| compound | space group | method | V/N [Å^3/atom] |
|---|---|---|---|
| Pt3IrLa4 | Pmm2 | r2SCAN meta-GGA | 24.9 |
| C7H16NPSi | P21/m | r²SCAN+rVV10 | 9.8 |
| ZnAgLaSr | F-43m | r2SCAN meta-GGA | 27.9 |
| GaZnPd2Mg | P21/m | r2SCAN meta-GGA | 15.0 |
| RhGaCuO4 | Imma | r2SCAN meta-GGA | 10.6 |
| NaCdAuTe2 | Pccm | r²SCAN+rVV10 | 29.6 |
| ZrSr3Na2O6 | C2/m | r2SCAN meta-GGA | 14.7 |
| C14H9BrOS | P21 | r²SCAN+rVV10 | 10.4 |
| FeCsIO6 | P312 | r2SCAN meta-GGA | 16.9 |
| Pd6Ca2As | R-3m | r2SCAN meta-GGA | 18.0 |
| Rb2BaZn2Se4 | C2/m | r²SCAN+rVV10 | 30.9 |
| Zn3Cu2Sr | P6/mmm | r2SCAN meta-GGA | 17.2 |
| Ga4In3Mg | C2/m | r2SCAN meta-GGA | 22.0 |
| Pt6RhFe2 | C2/m | r2SCAN meta-GGA | 14.6 |
| AlZn2Au7 | C2/c | r2SCAN meta-GGA | 16.6 |
| Rh2CuSe4 | C2/m | r2SCAN meta-GGA | 18.7 |